Calculations on a bilayer of MoSSe (Se-Mo-S from the bottom) on MoSSe (S-Mo-Se from the bottom) in AbA BcB stacking (under a vertical pressure of 4 GPa, sites lettered from the bottom, anions in capitals) with optB86b-vdW (remark: not checked against measurements) yield an electrostatic potential jump from the vacuum below to the vacuum above of -77.7 mV, an interlayer shear frequency ω_S in the rigid-layer model of 29.6 cm⁻¹, a layer-breathing mode (LBM) frequency for rigid layers of 51.0 cm⁻¹, a ΔE_VB at K (two highest valence bands) of 97 meV and an avg. ESP at upper-layer atoms minus avg. ESP at lower-layer atoms of -71.8 mV.
With HSE06-D3(BJ) on r2SCAN+rVV10 geometries, we obtain for a parallel bilayer of H-WTe2 on SnS2 in AbC CaC stacking (sites lettered from the bottom, anions in capitals, strained to a common lattice) (remark: not checked against measurements; rough at this method's coarser settings) an electrostatic potential jump from the vacuum below to the vacuum above of -15.6 mV.